Simulation summary

HSE06 on r2SCAN geometries run on Si0.5Ge0.5(100)-(2×1), with one H on each dimer atom, then modified (H replaced by F: 0.8 per nm²), recoil ejection of SiF from the surface, kick along the outward normal to the group SiF as a whole, which has 2 Si-Si and 1 Si-Ge bonds to the surface and whose Si lies 1.57 Å below the highest atom, 1.22 nm² cell at 0 K (remark: not checked against measurements) finished: neutral SiF removal energy at frozen geometry = 6.32 eV
PBEsol on r2SCAN geometries run on hydrogen-terminated silicon (100)-(2×1) with singly capped dimer atoms, modified by adding 3.4 × 10¹⁴ cm⁻² of HCl, recoil ejection of H from the surface, H recoil perpendicular to and away from the surface, site 2.10 Å below the outermost atom, 1 H–Si surface bond, cell area 1.18 nm², 0 K (remark: the same calculation in r2SCAN missed its lab check on differences between elements' cohesive energies) finished: vertical dissociation energy for removing a neutral hydrogen atom at fixed geometry = 3.50 eV
PBEsol on r2SCAN geometries run on initially clean W(110) with 10.6 H atoms added per nm², recoil ejection of WH from the surface, WH incl. shared ligands, outward surface-normal kick, 10 W-W, 2 W-H, 2 H-W surface bonds, W 1.06 Å below the top atom, 0.85 nm² cell, 0 K (remark: the same calculation in r2SCAN missed its lab check on differences between elements' cohesive energies) finished: neutral WH removal energy at frozen geometry = 11.93 eV
RPBE on r2SCAN geometries run on chlorinated m-HfO2(-111) with 2.3 on-top Cl and 6.9 bridge-site Cl per nm², recoil ejection of O from the surface, O recoil at polar 50° from the outward normal, random open azimuth, O 2.20 Å below the topmost atom with 3 bonds to surface Hf atoms, 1.31 nm² slab cell, 0 K (remark: not checked against measurements) finished: vertical dissociation energy for removing a neutral oxygen atom at fixed geometry = 8.32 eV